Calculated properties

Within SevenNet-0 (machine-learned potential), Li substituting for Mg in MgO (Fm-3m) (1 in 16) is found to have a substitution energy of 2.50 eV.